Computed values

Formula & Symmetry & Method & Remark & S K-edge XANES first-peak cross section (BSE) [Mb] \\
\hline
sodium lead sulfide Na2Pb3S4 & C2/m & the Bethe-Salpeter equation for an X-ray absorption spectrum (on r²SCAN's bands) & - & 0.24 \\
copper indium aluminum sulfide Cu2InAlS4 & I-4 & the Bethe-Salpeter equation for an X-ray absorption spectrum (on r²SCAN's bands) & - & 0.15 \\
CuHg2BS4 & I-42m & the Bethe-Salpeter equation for an X-ray absorption spectrum (on r²SCAN's bands) & - & 0.24 \\
thallium niobium sulfide Tl3NbS4 & I-43m & the Bethe-Salpeter equation for an X-ray absorption spectrum (on r²SCAN's bands) & - & 0.28 \\
potassium samarium sulfide KSmS2 & R-3m & the Bethe-Salpeter equation for an X-ray absorption spectrum (on r²SCAN's bands) & - & 0.22 \\
cadmium gallium sulfide CdGa2S4 & I-4 & the Bethe-Salpeter equation for an X-ray absorption spectrum (on r²SCAN's bands) & - & 0.34 \\
Dy3CuSiS7 & P63 & the Bethe-Salpeter equation for an X-ray absorption spectrum (on r²SCAN's bands) & at one of S's 3 sites & 0.22 \\
thallium copper zirconium sulfide TlCuZrS3 & Cmcm & the Bethe-Salpeter equation for an X-ray absorption spectrum (on r²SCAN's bands) & at one of S's 2 sites & 0.17 \\
SrS2 & I4/mcm & the Bethe-Salpeter equation for an X-ray absorption spectrum (on r²SCAN's bands) & - & 0.35 \\
AgPtPS2 & Cmc21 & the Bethe-Salpeter equation for an X-ray absorption spectrum (on r²SCAN's bands) & at one of S's 2 sites & 0.23 \\
Cd2SeS & I-42d & the Bethe-Salpeter equation for an X-ray absorption spectrum (on r²SCAN's bands) & - & 0.30 \\
HgIn4P4S & R3m & the Bethe-Salpeter equation for an X-ray absorption spectrum (on r²SCAN's bands) & - & 0.32 \\